With HSE, we obtain for the complex formed by C-site F and C-site B in 4H-CSi (4H polytype, charge +1, spin 1/2, on the quasi-cubic site of C and the quasi-cubic site of C, about C1 symmetry, nucleus: Si with 2 C at 1.83 to 1.84 Å and 1 B at 1.87 Å, 3.42 Å from the atom with the most spin) (remark: this charge is never the stable one) a net spin on the atom (in its Voronoi cell) of 0.144 electrons, a net s spin on the atom (in its PAW sphere) of 0.005 electrons, a net p spin on the atom (in its PAW sphere) of 0.051 electrons and a net d spin on the atom (in its PAW sphere) of 0.003 electrons. With HSE, we obtain for the complex formed by an O monovacancy and Hf-site In in monoclinic HfO₂ (space group P2₁/c) (charge -2, spin 1/2, on the O site with 3 Hf at a mean 2.08 Å, about C1 symmetry, nucleus: Hf with 7 O at 2.04 to 2.26 Å, 3.57 Å from the atom with the most spin) a net spin on the atom (in its Voronoi cell) of 0.008 electrons and a net d spin on the atom (in its PAW sphere) of 0.008 electrons. With HSE, we obtain for the complex formed by Zn on a lattice site and N on a lattice site in Si (charge 0, spin 1/2, about Cs symmetry, nucleus: Si with 4 Si at 2.36 to 2.37 Å, 3.85 Å from the atom with the most spin, mean of 2 alike) a net spin on the atom (in its Voronoi cell) of 0.017 electrons, a net s spin on the atom (in its PAW sphere) of 0.001 electrons and a net p spin on the atom (in its PAW sphere) of 0.008 electrons. Calculations on the complex formed by Si-site P and Si-site Mg in alpha-quartz O₂Si (space group P3₂21) (charge 0, spin 1/2, about C1 symmetry, nucleus: Si with 4 O at 1.60 to 1.65 Å, 1.65 Å from the atom with the most spin) with PBEsol on HSE06 geometries (remark: HSE06, which gave the structure, may spread the hole too far) yield a net spin on the atom (in its Voronoi cell) of -0.002 electrons.